First-principles data

Within r²SCAN+rVV10, one HCl molecule in low-density non-crystalline SiO2 (at one cell's lowest site, centred 3.27 Å from the nearest atom of the undisturbed glass, closest contact H to O 2.00 Å, at rest) (remark: the glass is a bond-switching model) is found to have a guest harm. vib. freq. (highest, glass fixed) of 2780 cm⁻¹, a guest harm. vib. freq. (2nd highest, glass fixed) of 420 cm⁻¹, a 3rd highest harmonic normal-mode frequency of the gas species with the glass network fixed of 310 cm⁻¹, a rigid-host harmonic frequency ω of guest mode 4 (in descending order of frequency) of 80 cm⁻¹, a rigid-host harmonic frequency ω of guest mode 5 (in descending order of frequency) of 50 cm⁻¹ and a rigid-host harmonic frequency ω of guest mode 6 (in descending order of frequency) of 30 cm⁻¹.